Calculated properties

formula & symmetry & method & result \\
\hline
Pb(N3)Cl & P21/m & DFT-r2SCAN & maximum phonon wavenumber 2185 cm^-1; frequency of the uppermost LO branch as q → 0 2185 cm^-1; mean phonon frequency 417 cm^-1; Debye temperature from the mean phonon frequency 800 K; largest phonon band gap 716 cm^-1; phonon zero-point energy EZP 77.5 meV per atom \\
Bi2Fe4O9 & Pbam, no. 55 & r2SCAN+U & maximum phonon wavenumber 830 cm^-1; frequency of the uppermost LO branch as q → 0 830 cm^-1; mean phonon frequency 331 cm^-1; Debye temperature from the mean phonon frequency 636 K; largest phonon band gap 70 cm^-1; phonon zero-point energy EZP 61.6 meV per atom \\
AgC12N2H8Cl & C2, no. 5 & r2SCAN+rVV10 & maximum phonon wavenumber 3163 cm^-1 \\
CaTm2S4 & Pnma, no. 62 & DFT-r2SCAN & maximum phonon wavenumber 343 cm^-1; frequency of the uppermost LO branch as q → 0 343 cm^-1; mean phonon frequency 189 cm^-1; Debye temperature from the mean phonon frequency 363 K; largest phonon band gap 0 cm^-1; phonon zero-point energy EZP 35.2 meV per atom \\